Within r²SCAN, ordered Hf$_{0.5}$Ti$_{0.5}$TaSi (Pmc2$_1$) is found to have a mean distance from Hf to its 15 nearest neighbours of 3.053 Å.